{"formula": "bare m-HfO2(-111) surface", "case": "surface Hf atom (bonded to 6 O, and to C of the adsorbate; 0.9 Å below the adsorbate-free surface's top heavy atom; one of 2 alike) beside the adsorbed product of the step CCTBA → CO* + C11H10Co2O5* (CCTBA dissociates at its Co-C bond), adsorbed at a surface density of 0.76 × 10¹⁴ per cm²", "xc": "r²SCAN+rVV10", "remark": "the product may have lower forms", "min. Hf-O bond distance [angstrom]": 2.01, "d_max(Hf–O) [angstrom]": 2.27, "d(Hf–C_ads) [angstrom]": 2.82}